## amorphous oxide with a metal composition of In:Ga:Zn = 1:3:2, H atom (neighbours Zn at 1.62 Å (which has 3 O), In at 2.17 Å (4 O); nearest O at 2.25 and 2.39 Å) at interstitial H (charge 0; as H on metal; nearest metals Zn at 1.6 Å, In at 2.2 Å, Ga at 2.5 Å, Ga at 3.1 Å and Ga at 3.2 Å)
HSE06 on r2SCAN geometries results
remark: a learned potential made the glass; the structure isn't a minimum in HSE06; this form is never the stable one in HSE06
A_iso(¹H): 367 MHz
¹H HFCC (smallest-magnitude principal component): 366 MHz
principal hyperfine parameter Aii of ¹H (second largest in magnitude): 367 MHz
¹H hyperfine interaction along the principal axis of strongest coupling: 368 MHz

## an As dangling bond (backed by one Al, one Ga and one In) near the interface of Al2O3 on As-terminated In0.5Ga0.5As(001), 1.0 Å into the In0.5Ga0.5As from interface 2, the lower As-terminated (001) face of In0.5Ga0.5As against Al2O3, total charge +1, reaction: As-H → bare As + H in a nearby bond
HISS + transition-state theory with a kT/h prefactor results
remark: one path at one site in one model; the bonds that change differ from those named; an end point may not be fully relaxed; more than one step, with one saddle converged; the products have a lower arrangement; not checked against measurements
base-10 logarithm of the reverse rate constant (s⁻¹) including zero-point energy at 125 °C: 4.1
base-10 logarithm of the reverse rate constant (s⁻¹) including zero-point energy at 400 °C: 7.9

## gas-phase dissociative ionization e⁻ + TiCl3(NEtMe) → TiCl2(NEtMe) + Cl⁺ + 2 e⁻
r2SCAN-D4//ωB97X-D3(BJ) results
remark: not checked against measurements
reaction threshold energy from thermochemistry at 0 K: 17.44 eV

## dissociation of adsorbed SiCl3I into SiCl3* and I* on Si-terminated NbSi2(10-12)
rev-vdW-DF2 results
remark: this method missed its lab check
forward barrier Ea,fwd, referenced to the adsorbed reactant: 0.21 eV
TS energy vs. gas-phase reactant: -0.35 eV

## amorphous SiO2 with 4.1 OH per nm², N atom (in a molecule with no bond to the surface; bonded to 3 C; accepting an H bond from O) of intact adsorbed NMe3, coverage 0.69 per nm²
r2SCAN ΔSCF on r2SCAN+rVV10 geometries results
remark: its lab check passed, but had no case like this; one small patch, and a learned potential made the glass; the surface is metastable, as it has a lower form; at best metastable, as a reacted form is lower
BE(N 1s) relative to E_vac of the surface prior to adsorption (single-line experimental calibration): 405.90 eV

## beta-Si3N4 in P63/m, hexagonal, vacancy–vacancy complex (V(Si)–V(N)), 3-coordinate N site, mean N–Si bond length 1.74 Å, spin-only moments 1 μB (charge 0) and 0 μB (charge -1), charge 0 in a higher-lying local minimum
r2SCAN + one-dimensional multiphonon theory with HSE06 coupling results
remark: from an extrapolated curve; near or past the s-wave limit, so it only shows fast capture; such values missed their lab check badly, and real capture can be far faster
direct nonradiative multiphonon hole capture cross section at T = 300 K, initial charge state -1: 7e-13 cm²

## reaction of adsorbed TiCl4 with adsorbed AlI2 to give adsorbed AlClI2 and adsorbed TiCl3 on Al-terminated γ-TiAl(110)
harmonic transition-state theory on rev-vdW-DF2 results
remark: this method missed its lab check on barriers; further bonds break past the saddle
log10 of the forward rate constant in s⁻¹ at 200 °C, per site at unit coverages: 8.3
log10 of the forward rate constant in s⁻¹ at 300 °C, per site at unit coverages: 9.1
log10 of the forward rate constant in s⁻¹ at 400 °C, per site at unit coverages: 9.7
log10(k_rev/s⁻¹) at 300 °C, per site at unit coverages: 11.7

## surface decomposition of MoOI2* to MoOI* + I* on the Si termination of tetragonal-phase MoSi2(112)
optB88-vdW//rev-vdW-DF2 results
remark: this method puts whole depositions too far uphill
surface reaction energy ΔE, each adsorbate in its own cell: -0.46 eV

## gas-phase EI fragmentation SiH3I + e⁻ → [SiH3]⁺ + I + 2e⁻
r2SCAN-D4//ωB97X-D3(BJ) results
remark: not checked against measurements
reaction threshold energy from thermochemistry at 0 K: 11.37 eV

## second transition state in the aqueous cleavage of the Si-N bond of Si(OSiH3)3-NHSiH3 (a cluster model of silicon oxynitride) by HF with H3O⁺, 3 further explicit waters, etchant at 1 mol/L, its parts already together, associative path; at this point: Si-N breaks
B3LYP-D4/C-PCM results
length of the Si–N bond to the leaving group: 2.463 Å
magnitude of the imaginary frequency ν‡: 166 cm⁻¹

## gaseous ZrCp(NH2)⁻, doublet, anion of: amido(cyclopentadienyl)zirconium
ωB97X-D3(BJ) results
remark: a ground state's spin is unsure
shortest central atom–ligand distance d(Zr–C): 2.475 Å
max. central atom-ligand distance d(Zr-C): 2.623 Å
Zr–N distance: 2.072 Å
Cp(centroid)–Zr–N angle: 170 °

## indium-doped wurtzite Al0.83Sc0.17N (4.17% of cation sites), unstressed, one Al38Sc8In2N48 SQS, uniform polarity inversion across the flat-layer hexagonal state
HSE06 on r2SCAN+rVV10 geometries results
calculated energy band gap (at the transition state): 3.55 eV

## amorphous oxide of In and Zn in the atomic ratio 5:1, O atom (bonded to 3 In and 1 Zn; 3.59 Å from the defect) at an O vacancy (charge 0; the missing O was bonded to 1 In and 2 Zn; nearest metals In at 1.7 Å, Zn at 1.7 Å, Zn at 2.6 Å, In at 3.5 Å and In at 3.6 Å)
LAK on r2SCAN geometries results
remark: such values missed their lab check; a learned potential made the glass; the sign means little, as η is near 1
¹⁷O quadrupole coupling constant (C_Q): -1.85 MHz

## H_i in amorphous InGaZnO4 generated with a cooling rate of 3 K/ps, OH species in charge state +1, O–Ga bond length 1.84 Å, O–Zn bond length 2.02 Å, nonbonded H···O 1.95 Å to the next O
DFT-r2SCAN results
remark: a learned potential made the glass; this method's wavenumbers just missed their lab check
ν_O-H (harmonic): 3376 cm⁻¹
O–H bond distance: 0.984 Å
q_Bader(H): 0.63 e

## reaction cyclo[CH2CH2CHCHCH]* → CpH* + H* on Si-terminated IrSi(011) (axes b < a < c)
optB88-vdW//rev-vdW-DF2 results
remark: not checked against measurements
surface reaction energy ΔE, each adsorbate in its own cell: 0.19 eV

## non-crystalline Al2O3 with 7.2 surface OH groups per square nanometer, reaction CH3O3S* + H2 → MeSO3H + H* at a full inhibitor layer of methanesulfonic acid (bound by MeSO3H + OH* → CH3SO3* + H2O; 3.6 per nm²), 1.11 nm² surface unit cell
rev-vdW-DF2//r2SCAN+rVV10 results
remark: r2SCAN+rVV10 missed its lab check on layers' densities and losses; a lower path may exist; one patch of a glass that a learned potential made; the reference surface relaxed to a lower form; the slab has a lower form
surface reaction barrier starting from the adsorbed state: 2.09 eV
TS energy relative to separated reactants: 2.01 eV